With r²SCAN, we obtain for Ti2Ru5Al3 [P-1] a DOS near EF (about ±0.4 eV) of 0.571 states/eV per atom.

With optB86b-vdW, we obtain for a (100)-oriented GaAl2As3 surface [Pmn21] (slab thickness = 10.0 Å) (remark: doubtful: it includes the strain energy of another functional's geometry) a surface energy σ of 0.88 J/m^2.

Calculations on CuSnSbSe3 [P21/m] with GGA-PBEsol yield a calculated band gap of 0.28 eV.

Calculations on a (110)-oriented Zr4ZnIn surface [C2/m] (slab thickness = 7.2 Å) with r²SCAN yield a surface energy σ of 1.54 J/m^2.

Calculations on a neutral vacant Se site (site 5 of 5) in NbW3S3Se5 [Cm] (24 atoms per supercell, pure elements as reference) with r²SCAN+rVV10 yield a formation energy of 2.73 eV.

With BEEF-vdW, we obtain for Ta4W3 [Fmmm] a DOS near EF (about ±0.4 eV) of 0.834 states/eV per atom.

With HSE, we obtain for S substituting for Te in Hf5Te4 [I4/m] (1 in 12) (remark: doubtful: it includes the strain energy of another functional's geometry) a substitution energy of -0.79 eV.

With HSE06+D3(BJ), we obtain for SiTe [Cmc21] a calculated widest band gap in the vicinity of the Fermi level of 1.325 eV and a calculated energy of the lowest unoccupied state relative to the highest occupied state of 1.325 eV. Measurements on SiTe (amorphous) find an optical gap of 1.24 eV (mobility edge to mobility edge transition, pump-probe reflectivity).

Calculations on a neutral Mg antisite on the Cd site (site 2 of 5) in Mg3Cd5S8 [R3m] (periodic cell with 48 atoms) with HSE yield a calculated widest band gap in the vicinity of the Fermi level of 2.718 eV and a calculated energy of the lowest unoccupied state relative to the highest occupied state of 2.718 eV.

Calculations on a neutral vacant Cd site (site 2 of 5) in Cd5ZnSTe5 [Pmm2] (periodic cell with 24 atoms) with HSE yield a calculated widest band gap in the vicinity of the Fermi level of 1.241 eV and a calculated energy of the lowest unoccupied state relative to the highest occupied state of 0.000 eV.

Calculations on the (100) surface of YMn2PN [Cmcm] (5.4 Å film) with GGA-PBEsol yield a surface energy σ of 2.33 J/m^2.

With GGA-PBEsol, we obtain for a neutral Si vacancy (8-fold site) in NbNiSi2 [P4/nmm] (32-atom cell) a DOS near EF (about ±0.4 eV) of 0.643 states/eV per atom, a spin polarization P close to the Fermi level of -1.04 % and a largest on-site spin moment of 0.078 Bohr magnetons.